| formula | case | method | remark | result |
|---|---|---|---|---|
| the reaction CH2CHO* → CHCHO* + H* on Mo(321) | - | rev-vdW-DF2 | this method missed its lab check | activation energy from the adsorbed reactant 0.50 eV |
| dissociation of adsorbed HCHO into adsorbed CH2 and O on the Al/Ir-terminated IrAl(110) surface | - | r2SCAN+rVV10//rev-vdW-DF2 | the same calculation in rev-vdW-DF2 missed its lab check | activation energy from the adsorbed reactant 0.48 eV; transition-state energy relative to the gas-phase reactant -1.10 eV |
| CCC(C)CCHCO* dissociation into CHCC(C)CC* and CO* on Ru(10-11) | - | optB88-vdW//rev-vdW-DF2 | the same calculation in rev-vdW-DF2 missed its lab check | activation energy from the adsorbed reactant 0.67 eV |
| the reaction CH2C* → CHC* + H* on Mo/N-terminated β-Mo2N(001) | - | optB88-vdW//rev-vdW-DF2 | the same calculation in rev-vdW-DF2 missed its lab check; the program warned about an electronic state | activation energy from the adsorbed reactant 0.80 eV |
| dissociation of adsorbed AlH3 into adsorbed AlH2 and H on Cu(111) | - | optB88-vdW//rev-vdW-DF2 | the same calculation in rev-vdW-DF2 missed its lab check | activation energy from the adsorbed reactant 0.08 eV; transition-state energy relative to the gas-phase reactant -1.61 eV |
| reaction Ni(Me-amd)* → Ni* + Me-amd* on Al/Ni-terminated NiAl(110) precovered with 5.3 Al(CH3) per nm² | 0.94 nm² cell, Me-amd: N,N'-dimethylacetamidinate | rev-vdW-DF2 | this method missed its lab check on clean surfaces' barriers; an adsorbed state may be short-lived; the saddle has no imaginary mode on a rigid slab | activation energy from the adsorbed reactant 0.46 eV; E_a,rev (from separately adsorbed products) 1.04 eV |
| reaction Ir(Cp)* → Ir* + (Cp)* on Ir(111) precovered with 5.8 O per nm² | supercell area of 1.03 nm² | r2SCAN+rVV10//rev-vdW-DF2 | the same calculation in rev-vdW-DF2 missed its lab check on clean surfaces' barriers; DFT didn't follow the whole path | activation energy from the adsorbed reactant 2.30 eV; E_a,rev (from separately adsorbed products) 1.87 eV; ΔE_TS relative to the clean surface (gas-phase reference for both) 1.35 eV |
| dissociation of adsorbed CH3C(C)CH3 into adsorbed CH3C(C)CH2 and H on the Al/Co-terminated CoAl(110) surface | - | RPBE//rev-vdW-DF2 | - | activation energy from the adsorbed reactant 1.16 eV |
| dissociation of Rh(cyclo[CCHCHCHCH])(COD)* into Rh(COD)* and cyclo[CCHCHCHCH]* on the Rh(111) surface | cod: 1,5-cyclooctadiene | rev-vdW-DF2 | this method missed its lab check | activation energy from the adsorbed reactant 0.72 eV |
| the reaction cyclo[C(CH2CH3)(SiCl3)CHCHCHCH]* → (EtCp)* + SiCl3* on Ni/Si-terminated NiSi(111) | - | RPBE//rev-vdW-DF2 | a lower path, on which other bonds change too, may exist | activation energy from the adsorbed reactant 1.57 eV; transition-state energy relative to the gas-phase reactant 1.50 eV |
| CHNH* dissociation to CNH* + H* over the hexagonal MoSi2(10-11) surface with Si termination | - | rev-vdW-DF2 | this method missed its lab check | activation energy from the adsorbed reactant 1.45 eV |
| dissociation of adsorbed SiCl2CH3 into adsorbed SiClCH3 and adsorbed Cl on the Si-terminated (021) surface of C49-TiSi2 (indexed with a < c < b) | - | RPBE//rev-vdW-DF2 | the saddle is mainly another motion than the bond's breaking | activation energy from the adsorbed reactant 0.55 eV |